DFT results

r2SCAN meta-GGA run on NiSi₂ (nickel disilicide) [Fm3̄m], (111) facet, 9.3 Å film finished: density of states at the Fermi level = 0.216 states/eV per atom
DFT (PBE) run on In3AsP2 [P4mm], (110) surface, 5.6 Å film (remark: doubtful) finished: density of states at the Fermi level = 0.336 states/eV per atom
DFT (PBE) run on AlBP2 [Cm] finished: density of states at the Fermi level = 0.166 states/eV per atom
DFT (PBE) run on VCoCu [Imm2] finished: density of states at the Fermi level = 0.714 states/eV per atom, mean Fermi velocity = 3.364 10⁵ m/s
r2SCAN meta-GGA run on W₂Re, film with its surfaces parallel to the (001) planes, about 13 Å thick ({110} on the underlying cubic axes), with Mo for the outermost W finished: density of states at the Fermi level = 0.885 states/eV per atom
DFT-LDA run on 1T-TiSSe [P3m1], 2D sheet, 2 layers finished: density of states at the Fermi level = 0.272 states/eV per atom
DFT (PBE) run on CaZrSi2 [Amm2], (010) surface, 4.1 Å film (remark: doubtful) finished: density of states at the Fermi level = 1.004 states/eV per atom
DFT (PBE) run on MgTiAgTl(110) [F4̄3m], 4.8 Å film finished: density of states at the Fermi level = 0.767 states/eV per atom
DFT-LDA run on TaSe₂ (tantalum diselenide) [P6₃/mmc], 2D sheet, 3 layers finished: density of states at the Fermi level = 0.900 states/eV per atom
DFT-LDA run on GaAl7 [R-3m], (11-20) surface, 4.1 Å film finished: density of states at the Fermi level = 0.432 states/eV per atom
DFT (PBE) run on CdIn₃(0001) [P6₃/mmc], 10.8 Å film (remark: doubtful) finished: density of states at the Fermi level = 0.449 states/eV per atom
optB88-vdW run on PtNiGe₂(100) [Pmn2₁], 3.7 Å film finished: density of states at the Fermi level = 0.357 states/eV per atom